We ran r²SCAN on La4In2O (space group I4/mmm) and found that its elastic stiffness coefficient c33 is 74.28 GPa, its elastic stiffness coefficient c44 is 18.65 GPa, its Hill-averaged Poisson ratio is 0.299, its longitudinal wave speed c_L in a polycrystal is 3.803 km s⁻¹, its polycrystalline shear wave velocity is 2.038 km s⁻¹ and its θ_D^el is 217.3 K.
We ran GGA-PBEsol on tetragonal RuLaNAs (space group P4/nmm) and found that its elastic stiffness coefficient c33 is 310.9 GPa, its elastic stiffness coefficient c44 is 72.92 GPa, its Hill-averaged Poisson ratio is 0.291, its longitudinal wave speed c_L in a polycrystal is 5.627 km s⁻¹, its polycrystalline shear wave velocity is 3.057 km s⁻¹ and its θ_D^el is 395.4 K.
When hexagonal PdIrMg4Ge2 (space group P-6m2) is calculated with GGA-PBEsol, the elastic stiffness coefficient c33 is 149.5 GPa, the elastic stiffness coefficient c44 is 52.76 GPa and the Hill-averaged Poisson ratio is 0.254.
When tetragonal Al5Co4V (space group P4/mmm) is calculated with GGA-PBEsol, the elastic stiffness coefficient c33 is 260.8 GPa, the elastic stiffness coefficient c44 is 151.3 GPa, the Hill-averaged Poisson ratio is 0.239, the longitudinal wave speed c_L in a polycrystal is 7.513 km s⁻¹, the polycrystalline shear wave velocity is 4.400 km s⁻¹ and the θ_D^el is 638.2 K.
We ran GGA-PBEsol on tetragonal In3AuZr4 (space group P4/mmm) and found that its elastic stiffness coefficient c33 is 162.0 GPa, its elastic stiffness coefficient c44 is 86.48 GPa, its Hill-averaged Poisson ratio is 0.292, its longitudinal wave speed c_L in a polycrystal is 4.489 km s⁻¹, its polycrystalline shear wave velocity is 2.433 km s⁻¹ and its θ_D^el is 294.7 K.
When hexagonal ordered Ta0.5Nb0.5N (space group P-62m) is calculated with GGA-PBEsol, the elastic stiffness coefficient c33 is 836.6 GPa, the elastic stiffness coefficient c44 is 245.1 GPa, the Hill-averaged Poisson ratio is 0.218, the longitudinal wave speed c_L in a polycrystal is 7.580 km s⁻¹, the polycrystalline shear wave velocity is 4.554 km s⁻¹ and the θ_D^el is 681.7 K.
We ran GGA-PBEsol on hexagonal Rh2Cr (space group P-62m) and found that its elastic stiffness coefficient c33 is 477.4 GPa, its elastic stiffness coefficient c44 is 116.4 GPa, its Hill-averaged Poisson ratio is 0.301, its longitudinal wave speed c_L in a polycrystal is 6.488 km s⁻¹, its polycrystalline shear wave velocity is 3.460 km s⁻¹ and its θ_D^el is 492.0 K.
When trigonal W3VCN3 (space group P3m1) is calculated with GGA-PBEsol, the elastic stiffness coefficient c33 is 787.6 GPa, the elastic stiffness coefficient c44 is 170.1 GPa, the Hill-averaged Poisson ratio is 0.266, the longitudinal wave speed c_L in a polycrystal is 6.920 km s⁻¹, the polycrystalline shear wave velocity is 3.908 km s⁻¹ and the θ_D^el is 605.8 K.
When tetragonal Al5Ni2RuTi2 (space group P4/mmm) is calculated with GGA-PBEsol, the elastic stiffness coefficient c33 is 170.8 GPa, the elastic stiffness coefficient c44 is 118.9 GPa, the Hill-averaged Poisson ratio is 0.280, the longitudinal wave speed c_L in a polycrystal is 6.728 km s⁻¹, the polycrystalline shear wave velocity is 3.716 km s⁻¹ and the θ_D^el is 514.9 K.
We ran GGA-PBEsol on tetragonal Al2Rh3Mo (space group P4/mmm) and found that its elastic stiffness coefficient c33 is 354.4 GPa, its elastic stiffness coefficient c44 is 159.6 GPa, its Hill-averaged Poisson ratio is 0.263, its longitudinal wave speed c_L in a polycrystal is 6.681 km s⁻¹, its polycrystalline shear wave velocity is 3.788 km s⁻¹ and its θ_D^el is 526.8 K.
We ran GGA-PBEsol on tetragonal Ir5Fe4V4 (space group I4/m) and found that its elastic stiffness coefficient c33 is 410.3 GPa, its elastic stiffness coefficient c44 is 192.2 GPa, its Hill-averaged Poisson ratio is 0.284, its longitudinal wave speed c_L in a polycrystal is 5.926 km s⁻¹, its polycrystalline shear wave velocity is 3.257 km s⁻¹ and its θ_D^el is 465.3 K.
We ran GGA-PBEsol on Hf5TaFe4 (space group P4/mmm) and found that its elastic stiffness coefficient c33 is 275.1 GPa, its elastic stiffness coefficient c44 is 71.84 GPa, its Hill-averaged Poisson ratio is 0.309, its longitudinal wave speed c_L in a polycrystal is 4.545 km s⁻¹, its polycrystalline shear wave velocity is 2.388 km s⁻¹ and its θ_D^el is 317.0 K.
We ran GGA-PBEsol on tetragonal Sn3Ba (space group I4/mmm) and found that its elastic stiffness coefficient c33 is 67.12 GPa, its elastic stiffness coefficient c44 is 27.91 GPa, its Hill-averaged Poisson ratio is 0.241, its longitudinal wave speed c_L in a polycrystal is 3.327 km s⁻¹, its polycrystalline shear wave velocity is 1.943 km s⁻¹ and its θ_D^el is 206.0 K.
When trigonal Zr8NO2 (space group P-3m1) is calculated with GGA-PBEsol, the elastic stiffness coefficient c33 is 154.4 GPa, the elastic stiffness coefficient c44 is 54.74 GPa, the Hill-averaged Poisson ratio is 0.383, the longitudinal wave speed c_L in a polycrystal is 5.221 km s⁻¹, the polycrystalline shear wave velocity is 2.274 km s⁻¹ and the θ_D^el is 291.6 K.
When tetragonal ordered Hf0.5Zr0.5Ga (space group I41md) is calculated with GGA-PBEsol, the elastic stiffness coefficient c33 is 286.5 GPa, the elastic stiffness coefficient c44 is 66.77 GPa, the Hill-averaged Poisson ratio is 0.237, the longitudinal wave speed c_L in a polycrystal is 5.094 km s⁻¹, the polycrystalline shear wave velocity is 2.990 km s⁻¹ and the θ_D^el is 373.8 K.
We ran GGA-PBEsol on tetragonal Zn2PCl (space group I-42d) and found that its elastic stiffness coefficient c33 is 79.03 GPa, its elastic stiffness coefficient c44 is 24.15 GPa, its maximum zone-centre phonon frequency ω_max of the modelled cell is 412.1 1/cm and its Hill-averaged Poisson ratio is 0.338.
We ran r²SCAN on rhombohedral Ba3Si2GeO9 (space group R-3m) and found that its elastic stiffness coefficient c33 is 391.6 GPa, its elastic stiffness coefficient c44 is 68.86 GPa, its Hill-averaged Poisson ratio is 0.240, its longitudinal wave speed c_L in a polycrystal is 6.468 km s⁻¹, its polycrystalline shear wave velocity is 3.784 km s⁻¹ and its θ_D^el is 542.9 K.
When trigonal MgRbSbBr6 (space group P312) is calculated with GGA-PBEsol, the elastic stiffness coefficient c33 is 11.47 GPa, the elastic stiffness coefficient c44 is 5.44 GPa, the Hill-averaged Poisson ratio is 0.328, the longitudinal wave speed c_L in a polycrystal is 2.324 km s⁻¹, the polycrystalline shear wave velocity is 1.176 km s⁻¹ and the θ_D^el is 118.5 K.
When orthorhombic InHgBa2 (space group Immm) is calculated with r²SCAN, the elastic stiffness coefficient c33 is 39.05 GPa, the elastic stiffness coefficient c44 is 18.78 GPa, the Hill-averaged Poisson ratio is 0.261, the longitudinal wave speed c_L in a polycrystal is 2.611 km s⁻¹, the polycrystalline shear wave velocity is 1.486 km s⁻¹ and the θ_D^el is 146.8 K.
When tetragonal Ni4CaSi6 (space group I-42m) is calculated with GGA-PBEsol, the elastic stiffness coefficient c33 is 273.6 GPa, the elastic stiffness coefficient c44 is 69.24 GPa, the Hill-averaged Poisson ratio is 0.290, the longitudinal wave speed c_L in a polycrystal is 6.888 km s⁻¹, the polycrystalline shear wave velocity is 3.743 km s⁻¹ and the θ_D^el is 517.4 K.
When trigonal GeSb4Se4 (space group P-3m1) is calculated with LDA, the elastic stiffness coefficient c33 is 59.66 GPa, the elastic stiffness coefficient c44 is 42.44 GPa and the Hill-averaged Poisson ratio is 0.236.
We ran GGA-PBEsol on tetragonal MnY2MgB (space group P4/mmm) and found that its elastic stiffness coefficient c33 is 172.7 GPa, its elastic stiffness coefficient c44 is 37.91 GPa, its maximum site-projected spin moment is 2.310 μB, its Hill-averaged Poisson ratio is 0.227, its longitudinal wave speed c_L in a polycrystal is 5.521 km s⁻¹ and its polycrystalline shear wave velocity is 3.281 km s⁻¹.
When tetragonal AuMgSr2 (space group P4/mmm) is calculated with GGA-PBEsol, the elastic stiffness coefficient c33 is 32.85 GPa, the elastic stiffness coefficient c44 is 20.02 GPa, the Hill-averaged Poisson ratio is 0.268, the longitudinal wave speed c_L in a polycrystal is 3.049 km s⁻¹, the polycrystalline shear wave velocity is 1.717 km s⁻¹ and the θ_D^el is 181.8 K.
When trigonal Ni2ZrLaGe2 (space group P-3m1) is calculated with GGA-PBEsol, the elastic stiffness coefficient c33 is 159.5 GPa, the elastic stiffness coefficient c44 is 58.85 GPa, the Hill-averaged Poisson ratio is 0.279, the longitudinal wave speed c_L in a polycrystal is 5.134 km s⁻¹, the polycrystalline shear wave velocity is 2.841 km s⁻¹ and the θ_D^el is 360.4 K.
When rhombohedral La8Sb5S3 (space group R-3m) is calculated with r²SCAN, the elastic stiffness coefficient c33 is 92.55 GPa, the elastic stiffness coefficient c44 is 51.58 GPa, the Hill-averaged Poisson ratio is 0.259, the longitudinal wave speed c_L in a polycrystal is 4.307 km s⁻¹, the polycrystalline shear wave velocity is 2.455 km s⁻¹ and the θ_D^el is 256.9 K.
When tetragonal Cr7V (space group I4/mmm) is calculated with GGA-PBEsol, the elastic stiffness coefficient c33 is 520.1 GPa, the elastic stiffness coefficient c44 is 97.53 GPa, the Hill-averaged Poisson ratio is 0.300, the longitudinal wave speed c_L in a polycrystal is 7.611 km s⁻¹, the polycrystalline shear wave velocity is 4.071 km s⁻¹ and the θ_D^el is 602.7 K.
We ran GGA-PBEsol on MgPt3Ga3 (space group R-3) and found that its elastic stiffness coefficient c33 is 232.3 GPa, its elastic stiffness coefficient c44 is 53.81 GPa, its Hill-averaged Poisson ratio is 0.332, its longitudinal wave speed c_L in a polycrystal is 4.307 km s⁻¹, its polycrystalline shear wave velocity is 2.162 km s⁻¹ and its θ_D^el is 286.0 K.
We ran GGA-PBEsol on In3GaTe4 (space group R-3m) and found that its elastic stiffness coefficient c33 is 67.46 GPa, its elastic stiffness coefficient c44 is 23.01 GPa, its Hill-averaged Poisson ratio is 0.333, its longitudinal wave speed c_L in a polycrystal is 3.272 km s⁻¹, its polycrystalline shear wave velocity is 1.637 km s⁻¹ and its θ_D^el is 180.1 K.
We ran GGA-PBEsol on hexagonal GaZr3Hf3Sb2 (space group P-62m) and found that its elastic stiffness coefficient c33 is 169.7 GPa, its elastic stiffness coefficient c44 is 77.73 GPa, its Hill-averaged Poisson ratio is 0.277, its longitudinal wave speed c_L in a polycrystal is 4.669 km s⁻¹, its polycrystalline shear wave velocity is 2.594 km s⁻¹ and its θ_D^el is 312.1 K.
We ran GGA-PBEsol on Ti4NbGa3 (space group I4/mmm) and found that its elastic stiffness coefficient c33 is 165.2 GPa, its elastic stiffness coefficient c44 is 106.4 GPa, its Hill-averaged Poisson ratio is 0.315, its longitudinal wave speed c_L in a polycrystal is 5.679 km s⁻¹, its polycrystalline shear wave velocity is 2.954 km s⁻¹ and its θ_D^el is 394.1 K.
We ran r²SCAN on TaNb2Co9 (space group R-3m) and found that its elastic stiffness coefficient c33 is 494.4 GPa, its elastic stiffness coefficient c44 is 124.6 GPa, its Hill-averaged Poisson ratio is 0.276, its longitudinal wave speed c_L in a polycrystal is 6.505 km s⁻¹, its polycrystalline shear wave velocity is 3.618 km s⁻¹ and its θ_D^el is 528.9 K.
When tetragonal AgMg3Sr4 (space group P4/mmm) is calculated with GGA-PBEsol, the elastic stiffness coefficient c33 is 32.57 GPa, the elastic stiffness coefficient c44 is 19.00 GPa, the Hill-averaged Poisson ratio is 0.259, the longitudinal wave speed c_L in a polycrystal is 3.543 km s⁻¹, the polycrystalline shear wave velocity is 2.021 km s⁻¹ and the θ_D^el is 208.0 K.